SCAN run on Mg2C (magnesium carbide) (Fm-3m), (111) slab, 12.5 Å thick film finished: electron affinity = 2.10 eV